Simulation summary

NH2 adlayer on the Al/Rh-terminated RhAl(110) surface, in-plane cell area 1.01 nm²
functional: RPBE//rev-vdW-DF2
remark: not checked against measurements; the surface itself rearranges; at best metastable in rev-vdW-DF2
average formation energy per adsorbate with respect to NH3 and H2 gases, 14.8 adsorbates/nm²: 0.81 eV

hydroxylated α-cristobalite SiO2(101) (4.9 OH/nm², single silanols), etch step (*O)3SiF + CHF3(g) → (*O)2SiF2 + *OCHF2 (CHF3 breaking the Si-O back bond), simulation cell of 1.63 nm²
functional: r2SCAN+rVV10
r(Si–F) (newly formed bond, product): 1.56 angstrom
r(O–C) (newly formed bond, product): 1.38 angstrom

polar orthorhombic (Pca21) Hf0.5Zr0.5O2 with Si on 6.25% of the cation sites, stress-free, one quasi-random Hf15Zr15Si2O64 cell, single domain, axis 1 the long one and 3 along the polarization as counted from fluorite
functional: DFT (PBEsol)
remark: not checked against measurements; uncertain, as one strain is very soft
d33: -3.0 pm/V
d31: -6.0 pm/V
d32: -1.5 pm/V
d15: -14.6 pm/V
d24: 11.5 pm/V

hydroxylated monoclinic HfO2(001), with 7.6 bridging OH per nm², after replacing 1.9 OH per nm² by Br, reaction OH(surface) + HBr(g) → Br(surface) + H2O(g), 1.05 nm² cell
functional: RPBE//r2SCAN+rVV10
remark: not checked against measurements
avg. reaction energy, zero to current coverage: -0.08 eV
mean energy change of the reaction on going from 0.9 nm⁻² to this coverage: 0.07 eV